Q: What does r2SCAN+rVV10 give for hexagonal Sr$_{3}$Ca$_{3}$As$_{4}$P$_{2}$ (P-62m) (600 K)?
A: The lattice component of thermal conductivity (κ$_{l}$) is 1.7 W m⁻¹ K⁻¹, the monoisotopic lattice thermal conductivity is 1.8 W m⁻¹ K⁻¹, the lattice thermal conductivity at a grain size of 100 nm is 1.3 W m⁻¹ K⁻¹, the lattice component of thermal diffusivity is 1.2 mm²/s, the C$_{V}$ is 1.48 MJ/(m³ K) and the specific-heat-weighted anharmonic phonon linewidth in percent of frequency is 5.1.

Q: What does r²SCAN give for monoclinic Zr(PO$_{4}$)F (C2/c) (600 K)?
A: The median MFP of heat-carrying phonons is 6.7 nm, the median velocity of the phonons responsible for heat conduction is 3.3 km s⁻¹ and the median lifetime of the phonons responsible for heat conduction is 2.0 ps.

Q: What does r²SCAN give for Nd4N2Se3 (C2/c)?
A: The ν of the strongest IR band is 397 cm^-1, the IR intensity of the most intense mode is 2187 km/mol, the total infrared intensity is 8551 km/mol and the ω$_{LO}$,max is 561 cm^-1.

Task: estimate the HSE06 + spin-orbit coupling result for holes in PtSi3P2 (P1).
Answer: S at carrier concentration 1e+18 cm⁻³ and T = 600 K 575 uV/K, S at carrier concentration 1e+19 cm⁻³ and T = 600 K 380 uV/K, S at carrier concentration 1e+20 cm⁻³ and T = 600 K 206 uV/K and S at carrier concentration 1e+21 cm⁻³ and T = 600 K 81 uV/K

Task: estimate the r²SCAN result for tetragonal tantalum(IV) oxide (I4$_{1}$/a).
Answer: rms vibrational amplitude of tantalum along a single axis at T = 0 K 0.027 Å and rms vibrational amplitude of oxygen along a single axis at T = 0 K 0.055 Å

Task: estimate the r2SCAN + spin-orbit coupling result for p-type conduction in trigonal BaCu$_{2}$GeS$_{4}$ (P3$_{1}$21).
Answer: S at carrier concentration 1e+18 cm⁻³ and T = 600 K 637 uV/K, S at carrier concentration 1e+19 cm⁻³ and T = 600 K 439 uV/K, S at carrier concentration 1e+20 cm⁻³ and T = 600 K 249 uV/K and S at carrier concentration 1e+21 cm⁻³ and T = 600 K 104 uV/K

Q: What does r2SCAN+rVV10 give for NiP2S6 (C2) (at 600 K)?
A: The lattice component of thermal conductivity (κ$_{l}$) is 4.1 W m⁻¹ K⁻¹, the monoisotopic lattice thermal conductivity is 4.1 W m⁻¹ K⁻¹, the lattice thermal conductivity at a grain size of 100 nm is 2.9 W m⁻¹ K⁻¹, the lattice component of thermal diffusivity is 2.1 mm²/s, the C$_{V}$ is 1.97 MJ/(m³ K) and the specific-heat-weighted anharmonic phonon linewidth in percent of frequency is 2.2.

Q: What does r2SCAN+U give for monoclinic Ba$_{2}$GdMoO$_{6}$ (C2/m)?
A: The barium phonon band centre is 93 cm^-1, the gadolinium phonon band centre is 148 cm^-1, the molybdenum phonon band centre is 254 cm^-1 and the oxygen phonon band centre is 351 cm^-1.

Q: What does r2SCAN + spin-orbit coupling give for p-type conduction in rhombohedral Te$_{4}$O$_{9}$ (R-3)?
A: The S at carrier concentration 1e+18 cm⁻³ and T = 600 K is 779 uV/K, the S at carrier concentration 1e+19 cm⁻³ and T = 600 K is 581 uV/K, the S at carrier concentration 1e+20 cm⁻³ and T = 600 K is 382 uV/K and the S at carrier concentration 1e+21 cm⁻³ and T = 600 K is 186 uV/K.

Task: estimate the r2SCAN+rVV10 result for monoclinic Ca(N$_{2}$H$_{4}$)$_{2}$(BH$_{4}$)$_{2}$ (C2/m).
Answer: vibrational Helmholtz energy A$_{vib}$ at 50 K 228 meV/atom, vibrational Helmholtz energy A$_{vib}$ at 100 K 227 meV/atom, vibrational Helmholtz energy A$_{vib}$ at 200 K 222 meV/atom, vibrational Helmholtz energy A$_{vib}$ at 298 K 212 meV/atom, vibrational Helmholtz energy A$_{vib}$ at 600 K 165 meV/atom and vibrational Helmholtz energy A$_{vib}$ at 1000 K 67 meV/atom

Task: estimate the r2SCAN+U result for monoclinic VP$_{2}$O$_{7}$ (C2/c) (300 K).
Answer: frequency ω at which the normalized cumulative κ$_{L}$ of 100 nm grains reaches 50% 93 cm^-1 and frequency ω at which the normalized cumulative κ$_{L}$ of 100 nm grains reaches 90% 455 cm^-1

Q: What does r2SCAN+rVV10 give for tetragonal AgAl$_{5}$Se$_{8}$ (P-42m)?
A: The average on-site IFC (Ag) is 57 N/m, the average on-site IFC (Al) is 169 N/m and the average on-site IFC (Se) is 137 N/m.

Task: estimate the r2SCAN + spin-orbit coupling result for monoclinic Cu$_{2}$CdGeTeSe$_{3}$ (Cm) (remark: The undoped crystal's own electrons and holes change the coefficient by 10 μV/K or more up to 10¹⁸ per cm³ at 300 K, up to 10¹⁹ at 600 K and up to 10²⁰ at 900 K, and the second set's often at heavier doping and lower temperature too. Those values, of which some even have their sign reversed, hang on the gap, and on giving electrons and holes the same relaxation time. r2SCAN usually makes a gap too narrow. HSE06 gives these bands a gap of 0.72 eV).
Answer: ratio of electrical conductivity to relaxation time along the highest-conductivity axis at 300 K without doping 0.13 ×10¹⁸ per Ω m s, ratio of electrical conductivity to relaxation time along the highest-conductivity axis at 600 K without doping 0.78 ×10¹⁸ per Ω m s, ratio of electrical conductivity to relaxation time along the highest-conductivity axis at 900 K without doping 2.1 ×10¹⁸ per Ω m s, relaxation-time-normalized conductivity at 300 K (undoped, second-highest principal value) 0.11 ×10¹⁸ per Ω m s, relaxation-time-normalized conductivity at 600 K (undoped, second-highest principal value) 0.76 ×10¹⁸ per Ω m s and relaxation-time-normalized conductivity at 900 K (undoped, second-highest principal value) 2.0 ×10¹⁸ per Ω m s

Q: What does r²SCAN give for chalcopyrite silver selenogallate?
A: The percentage change in lattice constant a for a volume change of 1% is 0.28 and the percent change in lattice parameter c per 1% change in volume is 0.45.

Q: What does r²SCAN give for tetragonal zinc indium selenide (P-42m)?
A: The n (E ⊥ c) is 2.628 and the refractive index for light polarized along the c axis is 2.623.

Q: What does r²SCAN give for tetragonal ScGeTaO$_{6}$ (P4$_{2}$nm)?
A: The ω$_{LO}$,max is 818 cm^-1.

Task: estimate the HSE06 + spin-orbit coupling result for electrons in MgZn3Se4 (I-42m).
Answer: largest ratio of power factor to scattering time at 300 K 1.6 ×10¹⁰ W/(m K² s), largest ratio of power factor to scattering time at 600 K 4.4 ×10¹⁰ W/(m K² s) and largest ratio of power factor to scattering time at 900 K 7.8 ×10¹⁰ W/(m K² s)

Q: What does r²SCAN give for orthorhombic Ca$_{5}$Ga$_{2}$N$_{4}$ (Cmce) (300 K)?
A: The median MFP of heat-carrying phonons is 46 nm, the median velocity of the phonons responsible for heat conduction is 3.4 km s⁻¹ and the median lifetime of the phonons responsible for heat conduction is 11 ps.

Q: What does r2SCAN+U give for monoclinic GdV(PO$_{4}$)$_{2}$ (C2)?
A: The vibrational Helmholtz energy A$_{vib}$ at 50 K is 90 meV/atom, the vibrational Helmholtz energy A$_{vib}$ at 100 K is 89 meV/atom, the vibrational Helmholtz energy A$_{vib}$ at 200 K is 81 meV/atom, the vibrational Helmholtz energy A$_{vib}$ at 298 K is 68 meV/atom, the vibrational Helmholtz energy A$_{vib}$ at 600 K is -5 meV/atom and the vibrational Helmholtz energy A$_{vib}$ at 1000 K is -154 meV/atom.

Task: estimate the PBEsol + spin-orbit coupling result for Y3RhAu2In3 (P-62m).
Answer: superconducting energy gap 0.070 meV, London length λ$_{L}$ 71 nm, coherence length ξ 790 nm, phonon-enhanced Sommerfeld coefficient 19 mJ/(K² mol of formula units), spin-summed density of states at the Fermi energy 0.62 per eV per atom and Drude plasma energy 3.4 eV

Task: estimate the r2SCAN+U result for monoclinic BiCoO(PO$_{4}$) (P2$_{1}$/c).
Answer: distance to the convex hull 0.0 meV/atom, ρ 6.13 g/cm³ and ΔH$_{f}$ (incl. SOC) -1.906 eV per atom

Task: estimate the r²SCAN result for BiAsO4 (I41/a).
Answer: average on-site IFC (Bi) 142 N/m, average on-site IFC (As) 705 N/m and average on-site IFC (O) 230 N/m

Q: What does r²SCAN give for orthorhombic Y$_{3}$RuO$_{7}$ (C222$_{1}$) (300 K)?
A: The frequency ω at which the normalized cumulative κ$_{L}$ of 100 nm grains reaches 50% is 112 cm^-1 and the frequency ω at which the normalized cumulative κ$_{L}$ of 100 nm grains reaches 90% is 361 cm^-1.

Q: What does r²SCAN give for orthorhombic PbZrS$_{3}$ (Pnma)?
A: The ε$_{s}$ is 26.4.